ScNi2Si2 (I4/mmm, #139) was studied in r²SCAN, where its excess of the DOS just below EF over the DOS just above EF equals 25 % and its lesser of the two DOS values on either side of the Fermi level equals 0.50 per eV per atom.

W5Si3 (I4/mcm) was studied in r²SCAN, where its excess of the DOS just below EF over the DOS just above EF equals -27 % and its lesser of the two DOS values on either side of the Fermi level equals 0.39 per eV per atom.

Ti3Pt (Pm-3n, #223) was studied in r²SCAN, where its excess of the DOS just below EF over the DOS just above EF equals -8 % and its lesser of the two DOS values on either side of the Fermi level equals 0.73 per eV per atom.

Ti3N (P6322, #182) was studied in r²SCAN, where its excess of the DOS just below EF over the DOS just above EF equals -17 % and its lesser of the two DOS values on either side of the Fermi level equals 0.48 per eV per atom.

LiCa4AuSi2 (I4/mcm, #140) was studied in r²SCAN, where its excess of the DOS just below EF over the DOS just above EF equals 36 % and its lesser of the two DOS values on either side of the Fermi level equals 0.28 per eV per atom.

Within r²SCAN, W2Si (Fddd, #70) is found to have an excess of the DOS just below EF over the DOS just above EF of 1 % and a lesser of the two DOS values on either side of the Fermi level of 0.43 per eV per atom.